Simulation summary

Within r²SCAN+rVV10, C8H6CaO5 [P21/c] is found to have a m*_DOS,h of 12 m_e, an effective valence band density of states (300 K) of 1.1e+21 cm^-3 and an E(VB) − E(VB−1) of 0.00 eV.

Within r²SCAN+rVV10, orthorhombic TlCeAgS3 [No. 63] is found to have a per-atom electron population of the occupied Ce(4f) states of 1.0, a centroid of the occupied Ce 4f PDOS (E_VBM = 0) of -1.06 eV, a per-atom electron population of the occupied S(3p) states of 4.5 and a centroid of the occupied S 3p PDOS (E_VBM = 0) of -2.24 eV.

monoclinic NiMn2O6 [No. 12] was studied in r²SCAN+U+rVV10 shifted to the HSE06 gap, where its n(589 nm, E ⊥ ab) equals 2.39, its na(589 nm) equals 3.07 and its refractive index at 589 nm for light polarized along b equals 3.07.

Within r2SCAN, hexagonal GOS is found to have an electron effective mass for density of states calculations of 1.3 m_e, a conduction-band effective DOS at room temperature of 3.7e+19 cm^-3, a separation between the lowest conduction band and the next one of the same spin of 0.40 eV, a mh* of 1.3 m_e, a m*_DOS,h of 2.9 m_e and an effective valence band density of states (300 K) of 1.3e+20 cm^-3.

Within r2SCAN, YScGa4 [Immm] is found to have an ε′(633 nm) of 5.0 and an imaginary relative permittivity (2nk) at 633 nm of 17.

orthorhombic Cs4Au3Tl [No. 25] was studied in r2SCAN, where its zz component of the Tl electric-field-gradient tensor in its principal axis system equals 35.0 ×10²¹ V/m² and its Tl-site field-gradient asymmetry parameter equals 0.89.

cubic CaPdAgSn [No. 216] was studied in r2SCAN, where its absorptive part of the interband relative permittivity at 3 eV equals 6.2 and its absorptive part of the interband relative permittivity at 5 eV equals 7.6.

Within r2SCAN, tetragonal BaCu2SnGe [No. 129] is found to have a per-atom electron population of the occupied Ba(5p) states of 6.0, an occupied Ba 5p band centre relative to EF of -13.18 eV, a per-atom electron population of the occupied Cu(3d) states of 9.7, an occupied Cu 3d band centre relative to EF of -3.03 eV, a per-atom electron population of the occupied Sn(5s) states of 1.6 and an occupied Sn 5s band centre relative to EF of -7.20 eV.